Computed values

Calculations on La$_{6}$Rh$_{10}$Pt$_{2}$Ga$_{3}$As$_{9}$ [P2] (large pair separation) with BEEF-vdW yield a density of states N(E) averaged over approximately E$_{F}$ ± 0.4 eV of 0.682 states/eV per atom.
Calculations on the (010) surface of Mg2Si [Pnma] (10.4 Å film) with LDA yield a density of states N(E) averaged over approximately E$_{F}$ ± 0.2 eV of 0.244 states/eV per atom.
Calculations on HfZrNb2S8 [C2/m] with HSE06+D3(BJ) yield a density of states N(E) averaged over approximately E$_{F}$ ± 0.4 eV of 0.289 states/eV per atom.
Calculations on a (11$\bar{2}$0)-oriented Sc$_{2}$Zr$_{3}$Zn$_{2}$ surface [R3m] (11.9 Å thick) with PBEsol yield a theoretical E$_{gap}$ of 0.00 eV.